Computed values

Formula & Case & Method & Remark & Result \\
\hline
gaseous Cu(nacnac)(CO) & name: carbonyl(N,N'-dimethyl-2,4-pentanediiminato)copper & ωB97M-V without VV10//ωB97X-D3(BJ) & - & dipole moment 0.24 D \\
O vacancy in amorphous In–Ga–Zn–O with a cation ratio In:Ga:Zn of 1:2:1 & 171-atom sample no. 7, Fermi level at the conduction band minimum, against ½O2 & HSE06 (relaxed in HSE06) & a learned potential made the glass; not checked against measurements & formation energy at the most stable site (charge +2) 2.26 eV; formation energy at the most stable site (charge 0) 2.50 eV \\